Computed values

Bi3 Ca10 Sb3 (P-62m) by r2SCAN+rVV10 → Sb 5p PDOS per atom integrated over occupied states 4.9, centroid of the occupied Sb 5p PDOS (EF = 0) -2.76 eV
Co1 Pt2 Rh1 (Cmmm) by r2SCAN → Co 3d PDOS per atom integrated over occupied states 7.6, centroid of the occupied Co 3d PDOS (EF = 0) -2.76 eV, Rh 4d PDOS per atom integrated over occupied states 8.2, centroid of the occupied Rh 4d PDOS (EF = 0) -2.91 eV, Pt 5d PDOS per atom integrated over occupied states 8.9, centroid of the occupied Pt 5d PDOS (EF = 0) -3.83 eV
Ga5 Pd1 Y1 (P4/mmm) by r2SCAN → Ga 4p PDOS per atom integrated over occupied states 1.9, centroid of the occupied Ga 4p PDOS (EF = 0) -3.70 eV
matlockite-type BiOI by r2SCAN+rVV10 → I 5p PDOS per atom integrated over occupied states 5.3, centroid of the occupied I 5p PDOS (E_VBM = 0) -1.24 eV
LiZnGaF6 (P42nm) by r2SCAN → F 2p PDOS per atom integrated over occupied states 5.7, centroid of the occupied F 2p PDOS (E_VBM = 0) -2.29 eV
Ag1 Ca4 Ru1 (C2/c) by r2SCAN → Ru 4d PDOS per atom integrated over occupied states 8.3, centroid of the occupied Ru 4d PDOS (EF = 0) -1.10 eV, Ag 4d PDOS per atom integrated over occupied states 9.9, centroid of the occupied Ag 4d PDOS (EF = 0) -5.01 eV
Hg3UF6 (P-31m) by r2SCAN+rVV10 → Hg 5d PDOS per atom integrated over occupied states 10, centroid of the occupied Hg 5d PDOS (EF = 0) -7.09 eV, U 6d PDOS per atom integrated over occupied states 1.3, centroid of the occupied U 6d PDOS (EF = 0) -6.08 eV, U 5f PDOS per atom integrated over occupied states 2.5, centroid of the occupied U 5f PDOS (EF = 0) -3.29 eV
RbNiSbF6 (P3) by r2SCAN+U → Sb 5p PDOS per atom integrated over occupied states 1.1, centroid of the occupied Sb 5p PDOS (E_VBM = 0) -4.47 eV, F 2p PDOS per atom integrated over occupied states 5.7, centroid of the occupied F 2p PDOS (E_VBM = 0) -3.58 eV
La4 O12 Ti3 (P-1) by r2SCAN → La 5d PDOS per atom integrated over occupied states 1.1, centroid of the occupied La 5d PDOS (E_VBM = 0) -2.50 eV, La 4f PDOS per atom integrated over occupied states 0.2, centroid of the occupied La 4f PDOS (E_VBM = 0) -1.51 eV, Ti 3d PDOS per atom integrated over occupied states 1.9, centroid of the occupied Ti 3d PDOS (E_VBM = 0) -3.05 eV
B36 C1 Si9 Y2 (Cm) by r2SCAN → Y 4d PDOS per atom integrated over occupied states 1.8, centroid of the occupied Y 4d PDOS (E_VBM = 0) -4.22 eV, Si 3p PDOS per atom integrated over occupied states 2.6, centroid of the occupied Si 3p PDOS (E_VBM = 0) -3.11 eV, B 2p PDOS per atom integrated over occupied states 2.4, C 2p PDOS per atom integrated over occupied states 3.5
Y2FeIr4Si3 (P-4m2) by r2SCAN → Si 3p PDOS per atom integrated over occupied states 2.9, centroid of the occupied Si 3p PDOS (EF = 0) -4.37 eV
Mg3ZnAl3Ge2 (P-62m) by r2SCAN → Zn 3d PDOS per atom integrated over occupied states 9.9, centroid of the occupied Zn 3d PDOS (EF = 0) -8.20 eV, Al 3p PDOS per atom integrated over occupied states 2.6, centroid of the occupied Al 3p PDOS (EF = 0) -4.31 eV, Ge 4s PDOS per atom integrated over occupied states 1.5, centroid of the occupied Ge 4s PDOS (EF = 0) -9.02 eV
Ag1 La2 O6 Pd1 (P-1) by r2SCAN → Pd 4d PDOS per atom integrated over occupied states 7.9, centroid of the occupied Pd 4d PDOS (E_VBM = 0) -3.88 eV, O 2p PDOS per atom integrated over occupied states 4.8, centroid of the occupied O 2p PDOS (E_VBM = 0) -2.74 eV
Co1 In1 Ni1 Zr1 (F-43m) by r2SCAN → In 5s PDOS per atom integrated over occupied states 1.2, centroid of the occupied In 5s PDOS (EF = 0) -6.81 eV, In 5p PDOS per atom integrated over occupied states 2.7, centroid of the occupied In 5p PDOS (EF = 0) -3.15 eV
Na3 Np2 Pa1 S6 (C2/m) by r2SCAN → Pa 6d PDOS per atom integrated over occupied states 2.4, Pa 5f PDOS per atom integrated over occupied states 1.9, centroid of the occupied Pa 5f PDOS (EF = 0) -1.44 eV, Np 6d PDOS per atom integrated over occupied states 2.0, Np 5f PDOS per atom integrated over occupied states 4.2, centroid of the occupied Np 5f PDOS (EF = 0) -1.37 eV
Ag3 Se8 Ti1 Y3 (R-3m) by r2SCAN+rVV10 → Ag 4d PDOS per atom integrated over occupied states 9.9, centroid of the occupied Ag 4d PDOS (E_VBM = 0) -3.17 eV, Y 4d PDOS per atom integrated over occupied states 1.8, Ti 3d PDOS per atom integrated over occupied states 2.5, centroid of the occupied Ti 3d PDOS (E_VBM = 0) -2.72 eV, Se 4p PDOS per atom integrated over occupied states 4.7